Computed values

When L10 AlMn is calculated with DFT (r2SCAN), the real part of the dielectric function at 633 nm is -0.26 and the dielectric loss factor ε″ at 633 nm wavelength is 18.
We ran DFT (r2SCAN) on RhMg2Ge [No. 194] and found that its real part of the dielectric function at 633 nm is -1.0 and its dielectric loss factor ε″ at 633 nm wavelength is 16.
We ran DFT (r2SCAN) on Ca8IrPd2 [C2/m] and found that its real part of the dielectric function at 633 nm is -5.8 and its dielectric loss factor ε″ at 633 nm wavelength is 9.1.
We ran DFT (r2SCAN) on Ir2RuCo [No. 139] and found that its real part of the dielectric function at 633 nm is -12 and its dielectric loss factor ε″ at 633 nm wavelength is 47.
When SnTa3S6 [P63/mcm] is calculated with DFT (r2SCAN), the real part of the dielectric function at 633 nm is 12 and the dielectric loss factor ε″ at 633 nm wavelength is 8.2.
When Hf2In [I4/mmm] is calculated with DFT (r2SCAN), the real part of the dielectric function at 633 nm is 5.6 and the dielectric loss factor ε″ at 633 nm wavelength is 26.
When Al8Mn4Sc [No. 139] is calculated with DFT (r2SCAN), the real part of the dielectric function at 633 nm is -0.34 and the dielectric loss factor ε″ at 633 nm wavelength is 24.
When ordered NiSn0.5Ge0.5 [No. 187] is calculated with DFT (r2SCAN), the real part of the dielectric function at 633 nm is -0.45 and the dielectric loss factor ε″ at 633 nm wavelength is 17.
When AuPd4 [No. 71] is calculated with DFT (r2SCAN), the real part of the dielectric function at 633 nm is -14 and the dielectric loss factor ε″ at 633 nm wavelength is 18.
When Y3SnS2 [P-3m1] is calculated with DFT (r2SCAN), the real part of the dielectric function at 633 nm is -2.3 and the dielectric loss factor ε″ at 633 nm wavelength is 7.0.
When Mo5P4 [No. 87] is calculated with DFT (r2SCAN), the real part of the dielectric function at 633 nm is 11 and the dielectric loss factor ε″ at 633 nm wavelength is 24.
When Pt4Sr3As4 [No. 71] is calculated with DFT (r2SCAN), the real part of the dielectric function at 633 nm is -3.9 and the dielectric loss factor ε″ at 633 nm wavelength is 13.
We ran DFT (r2SCAN) on Zn2AuHf2 [No. 127] and found that its real part of the dielectric function at 633 nm is 6.0 and its dielectric loss factor ε″ at 633 nm wavelength is 19.
We ran DFT (r2SCAN) on Pt2Sb [C2/m] and found that its real part of the dielectric function at 633 nm is -7.3 and its dielectric loss factor ε″ at 633 nm wavelength is 22.
We ran DFT (r2SCAN) on PdYSr2O6 [No. 225] and found that its real part of the dielectric function at 633 nm is 4.4 and its dielectric loss factor ε″ at 633 nm wavelength is 0.35.
When TaH2 [No. 225] is calculated with DFT (r2SCAN), the real part of the dielectric function at 633 nm is -2.1 and the dielectric loss factor ε″ at 633 nm wavelength is 16.
We ran DFT (r2SCAN) on RuWV2 [No. 123] and found that its real part of the dielectric function at 633 nm is 3.0 and its dielectric loss factor ε″ at 633 nm wavelength is 33.
We ran DFT (r2SCAN) on Ir6YGe3Si [No. 187] and found that its real part of the dielectric function at 633 nm is 7.7 and its dielectric loss factor ε″ at 633 nm wavelength is 21.
We ran DFT (r2SCAN) on Ru2Mo [No. 12] and found that its real part of the dielectric function at 633 nm is -2.2 and its dielectric loss factor ε″ at 633 nm wavelength is 39.
When LaW2B6 [Immm] is calculated with DFT (r2SCAN), the real part of the dielectric function at 633 nm is -1.0 and the dielectric loss factor ε″ at 633 nm wavelength is 17.
When TaHg2F6 [No. 65] is calculated with r²SCAN+rVV10, the real part of the dielectric function at 633 nm is 0.26 and the dielectric loss factor ε″ at 633 nm wavelength is 0.15.
When PdRhCa2 [No. 123] is calculated with DFT (r2SCAN), the real part of the dielectric function at 633 nm is -10 and the dielectric loss factor ε″ at 633 nm wavelength is 11.
We ran DFT (r2SCAN) on Al5PtRhSr [No. 44] and found that its real part of the dielectric function at 633 nm is -8.0 and its dielectric loss factor ε″ at 633 nm wavelength is 12.
When Sn2Hf [No. 63] is calculated with DFT (r2SCAN), the real part of the dielectric function at 633 nm is 4.8 and the dielectric loss factor ε″ at 633 nm wavelength is 27.
When Au8CuSi2 [No. 71] is calculated with DFT (r2SCAN), the real part of the dielectric function at 633 nm is -14 and the dielectric loss factor ε″ at 633 nm wavelength is 20.
We ran DFT (r2SCAN) on Al2NiSc6 [No. 189] and found that its real part of the dielectric function at 633 nm is -0.51 and its dielectric loss factor ε″ at 633 nm wavelength is 14.
We ran DFT (r2SCAN) on Zn4PtSr [No. 187] and found that its real part of the dielectric function at 633 nm is -11 and its dielectric loss factor ε″ at 633 nm wavelength is 12.
When GaAg3Ca2 [No. 8] is calculated with DFT (r2SCAN), the real part of the dielectric function at 633 nm is -11 and the dielectric loss factor ε″ at 633 nm wavelength is 16.
We ran r²SCAN+rVV10 on AlCuCaBa [No. 160] and found that its real part of the dielectric function at 633 nm is -10 and its dielectric loss factor ε″ at 633 nm wavelength is 8.9.
When Ti5Sn2P2 [Cmce] is calculated with DFT (r2SCAN), the real part of the dielectric function at 633 nm is 0.67 and the dielectric loss factor ε″ at 633 nm wavelength is 18.
We ran DFT (r2SCAN) on Ca3Pd8Ag [R3m] and found that its real part of the dielectric function at 633 nm is -7.9 and its dielectric loss factor ε″ at 633 nm wavelength is 16.
We ran DFT (r2SCAN) on Ga2MgCa2 [No. 12] and found that its real part of the dielectric function at 633 nm is -8.5 and its dielectric loss factor ε″ at 633 nm wavelength is 17.